DFT results

We ran r2SCAN+rVV10 on the reaction Ge-Ge + NH3 → Ge-NH2 + H-Ge of one molecule with one Ge-Ge bond in amorphous GeSe (at one 2.64 Å bond picked as typical, with the attacked Ge bonded to 2 Se and 1 Ge, and the leaving Ge to 2 Se and 2 Ge at angles of 109°, 111° and 131° to the bond, in the product) (remark: a learned potential made the glass; other bonds change too) and found that its r(Ge_attacked···Ge_leaving) is 3.42 Å, its distance from the molecule-derived N to the attacked Ge site is 1.81 Å, its distance between the N of the molecule and the transferred H is 2.80 Å and its distance between the leaving-group germanium and the transferring hydrogen is 1.96 Å.